β-Ga2O3 (C2/m), C on O's site, in its lowest form at each charge
functional: DD-r2SCAN
remark: not checked against measurements
relaxation volume of the defect with charge 0: 5.7 Å3
biaxial strain coefficient of the formation energy, (001) plane, tensile strain positive, charge state q = 0: -260 meV/%
slope of defect formation energy vs. axial tensile strain, uniaxial stress in the [100] direction, q = 0: -109 meV/%

free-standing (100) slab of nonpolar orthorhombic (Pbcn) ZrO2 with 6 cation layers, indexed on a 5.0 × 5.6 × 5.2 Å cell, with 2 H2O taken up on each face per 29 Å² cell
functional: r2SCAN+rVV10
remark: not checked against measurements; the Pbcn crystal isn't quite a minimum
total energy referenced to the bulk monoclinic (P21/c) crystal and isolated H2O molecules at T = 0 K: 99.9 meV per cation

breakup of adsorbed BOC(CF3)(CHC(CF3)(O)) into surface-bound hfac and one B adatom on the rhodium (211) surface, hfac: hexafluoroacetylacetonate
functional: RPBE//rev-vdW-DF2
remark: the barrier may be too low, as DFT didn't follow the whole path
activation barrier relative to the adsorbed reactant: 1.00 eV

an adlayer of NO on Si-terminated CoSi2(111), 1.12 nm² cell
functional: optB88-vdW//rev-vdW-DF2
remark: not checked against measurements; the surface itself rearranges
mean adsorption energy (per adsorbate, negative for favorable adsorption) at a surface density of 9.9 nm⁻²: -2.00 eV
mean adsorption energy (per adsorbate, negative for favorable adsorption) at a surface density of 10.8 nm⁻²: -1.94 eV
mean adsorption energy (per adsorbate, negative for favorable adsorption) at a surface density of 11.7 nm⁻²: -1.76 eV

aqueous-phase [Hf(HO2)(OH)3(H2O)2], distorted pentagonal bipyramidal, singlet, ligand bound by 1 O and 1 OH, protonated at coordinated O; ligand, in any protonation state: peroxide
functional: B3LYP-D4/C-PCM with no outer waters
Hf-O(ligand) coordination bond length: 2.100 Å
bond length from Hf to the ligand's OH: 2.311 Å
shortest Hf–OH bond length: 2.035 Å
maximum Hf–OH bond distance: 2.060 Å
shortest Hf–O(water) distance: 2.337 Å
longest Hf–OH2 bond length: 2.359 Å

GaAs (F-43m) with Si on 1.56% of the Ga sites (3.4×10²⁰ cm⁻³), periodic array of neutral dopants, at the undoped r2SCAN lattice, no spin-orbit coupling
functional: LAK on r2SCAN geometries
remark: not checked against measurements
position of the L conduction-band minimum relative to E_c before doping: 0.271 eV
doping shift ΔE_L − ΔE_c of the CB valley at L relative to the band edge: 0.014 eV

wurtzite-type AlN(0001) capacitor with Ti-terminated TiN(111) electrodes at zero bias, 8 cation planes thick, rock-salt TiN strained to fit the film, abrupt single-domain model
functional: PBEsol with a finer k-mesh on r2SCAN+rVV10 geometries
remark: the same calculation in HSE06 missed its lab check; sensitive to spin
electron barrier height for polarization directed away from the interface: 1.81 eV
electron injection barrier at the electrode to which the polarization points: 2.10 eV
p-type Schottky barrier with polarisation pointing away from the interface: 2.42 eV
Schottky barrier for holes Φ_Bp (P toward the contact): 2.14 eV

gaseous MoOF2, 10 Pa in 100 Pa of N2
functional: unimolecular rate theory on ωB97M-V//PBE0-D3(BJ)
remark: this method missed its lab check on main-group rates
log10 of the upper-bound overall first-order rate of one-step unimolecular decomposition in s⁻¹ at 100 °C: -61.2
log10 of the upper-bound overall first-order rate of one-step unimolecular decomposition in s⁻¹ at 200 °C: -45.5
log10 of the upper-bound overall first-order rate of one-step unimolecular decomposition in s⁻¹ at 300 °C: -35.3
log10 of the upper-bound overall first-order rate of one-step unimolecular decomposition in s⁻¹ at 400 °C: -28.2

B3 AlP, Cu dopant on an Al site (CuAl), charge -2, no free-carrier scattering
functional: HSE06 (partly with r2SCAN force constants) + T-matrix and Boltzmann transport
remark: the same calculation in r2SCAN missed its lab check on dopants that give free carriers; the defect's scattering is probably a little low
lattice heat conductivity for 1 × 10¹⁷ defects per cubic centimetre at 300 K: 105 W m-1 K-1
lattice thermal conductivity κ_L (300 K, 1e18 defects/cm³): 103 W m-1 K-1
lattice thermal conductivity κ_l (300 K, 1e19 defects/cm³): 87.8 W m-1 K-1
phononic thermal conductivity at 300 K with 1 × 10²⁰ defects per cubic centimeter: 49.2 W m-1 K-1
lattice thermal conductivity at 300 K for a defect concentration of 1 × 10²¹ cm⁻³: 19.5 W m-1 K-1

a-InGaZnO4 (low density, 4.75 g/cc), Zn atom (bonded to 4 O; 3.43 Å from the defect) at interstitial H (charge -1; as H on metal; nearest metals In at 1.8 Å, Ga at 2.7 Å, Zn at 2.8 Å, Ga at 3.1 Å and In at 3.3 Å)
functional: r²SCAN
remark: such values missed their lab check; a learned potential made the glass; usually not the lowest form at this charge
electric quadrupole interaction constant C_Q(⁶⁷Zn): -9.5 MHz
quadrupolar asymmetry parameter η_Q: 0.46

Ga1 N1, Ga–As defect pair (Ga_{i}–As_{N}), charge +1, atom: Ga with 2 N at 1.96 to 1.97 Å, 3 Ga at 2.15 to 2.67 Å and 1 As at 2.43 Å, part of the defect
functional: HSE06 ΔSCF on r2SCAN geometries
remark: such values missed their lab check, which had only other elements
Ga 2p BE shift vs. pristine crystal: 0.44 eV

W in place of one Si atom 0.3 Å below the Si-terminated C49-TiSi2(021) surface, axes a < c < b
functional: r2SCAN+rVV10 on rescaled rev-vdW-DF2 geometries
remark: the same calculation in rev-vdW-DF2 missed its lab check on pure metals; the real surface would probably be partly covered by its own adatoms
substitution energy of W for Si relative to bulk W and bulk Si: 2.72 eV
ΔE_seg (this site minus the equivalent site at 5.1 Å depth): -0.01 eV